Calculated properties

## Ga2Al2PAs3 in Amm2, no. 38, neutral As vacancy (site 1 of 2), calculated in a cell of 32 atoms
r2SCAN+D4 results
remark: doubtful
net μ_spin per cell: 0.333 μB
largest single-site spin moment (m_max): 0.044 μB

## VNb2TaC4 in P4/mmm, no. 123, W-on-Nb substitution, 1/8 substitution
r2SCAN+SOC results
remark: doubtful: the cells may differ in a second way, such as a distortion that only some of them made, so their differences needn't come from the stated change
electronic density of states near the Fermi level (within about 0.4 eV): 0.432 states/eV per atom

## ordered Nb2W2.5Mo0.5 in P4/mmm, no. 123
HSE06 results
electronic density of states near the Fermi level (within about 0.4 eV): 0.481 states/eV per atom

## V4Cr5 in I4/mmm, (110) surface, 12.2 Å film
LDA results
remark: doubtful: it includes the strain energy of another functional's geometry
surface energy per unit area: 3.29 J/m²

## HfGeO4 in C2/c, no. 15, Rh-on-Ge substitution, 1/4 substitution
HSE06 results
remark: doubtful
theoretical largest energy gap near the Fermi level: 2.009 eV

## LuLi5 in C2/m, no. 12
SOGGA results
average volume per atom: 21.0 A^3/atom

## In3GaAl4N8 in Pm, no. 6
HSE06 results
theoretical largest energy gap near the Fermi level: 2.684 eV
theoretical HOMO-LUMO energy gap ΔE_HL: 2.684 eV

## Ba2TiSnO6 in Fm-3m, no. 225
evGW0@PBEsol results
theoretical largest energy gap near the Fermi level: 5.047 eV
theoretical HOMO-LUMO energy gap ΔE_HL: 5.047 eV

## ScCoC2, (100) film, approximately 12 Å thick
PBEsol results
work function: 3.98 eV

## MoRuNi in P21/m
BEEF-vdW results
electronic density of states near the Fermi level (within about 0.2 eV): 0.782 states/eV per atom

## Ge6SiC in R3m, no. 160, (11-20) facet, 7.6 Å thick
r²SCAN results
mean NN distance: 2.232 angstrom
slab thickness between the outermost nuclei: 6.916 angstrom
smallest interatomic separation: 1.790 angstrom

## Zr4ZnGaC2 in P-6m2, no. 187, (11-20) facet, 6.6 Å thick
HSE06 results
electronic density of states near the Fermi level (within about 0.2 eV): 0.538 states/eV per atom

## InGaTe in P3m1, no. 156
r²SCAN results
average volume per atom: 27.5 A^3/atom

## reidite (ZrSiO4), Ag-on-Si substitution, 1/4 substitution
HSE06 results
unit-cell edge length c: 10.47 angstrom
average bond length at the dopant site (4 nearest neighbors): 1.978 angstrom
change in average atomic volume: 4.077 %

## SrC2 in C2/m, no. 12
HSE06 results
theoretical energy gap: 3.73 eV

## MgSc2Se in R-3m, (11-20) surface, 3.6 Å film
r²SCAN results
theoretical energy gap: 0.00 eV

## Sr2TcO4, (001) film, t ≈ 13 Å, outermost Sr atoms replaced with Ba
PBEsol results
mean NN distance: 2.153 angstrom
z_max − z_min of the atomic positions: 10.62 angstrom
shortest interatomic distance between a substituted site and the remainder of the film: 2.712 angstrom

## IrPtGe4 in I4_1/amd, no. 141, (110) facet, 6.3 Å thick
r2SCAN+rVV10+SOC results
theoretical energy gap: 0.00 eV

## La4Ni3O8 in Fmmm, no. 69, Ir-on-Ni substitution (site 1 of 2), 1/6 substitution
r2SCAN+rVV10 results
remark: doubtful: the cells may be in different spin or electronic states, so their differences needn't come from the stated change
substitutional energy: 0.64 eV

## Ti2ZnSn in P4/mmm, Pb substituting for Sn, 1 in 8
r²SCAN results
lattice parameter along the a axis: 4.060 angstrom
unit-cell edge length c: 4.157 angstrom
average bond length at the dopant site (12 nearest neighbors): 2.924 angstrom
change in average atomic volume: 0.497 %

## SnHgSe2 in R3m, neutral Se vacancy (next to 3 Hg), 28-atom cell, from the pure elements
LDA results
remark: doubtful: it includes the strain energy of another functional's geometry
E_f: 1.07 eV

## BaAu2Si in I4_1/amd, no. 141
r²SCAN results
average volume per atom: 28.9 A^3/atom

## Ga2Al2N3P in R3m, no. 160, neutral P-on-Ga antisite defect (next to 1 N), calculated in a cell of 32 atoms
r²SCAN results
remark: doubtful
electronic density of states near the Fermi level (within about 0.4 eV): 0.040 states/eV per atom

## Hf2Fe2Zn in P4/mbm, no. 127, neutral Zn vacancy, calculated in a cell of 30 atoms
HSE06 results
electronic density of states near the Fermi level (within about 0.4 eV): 0.569 states/eV per atom
spin polarization near the Fermi level: 14.81 %
net μ_spin per cell: 25.88 μB
largest single-site spin moment (m_max): 2.779 μB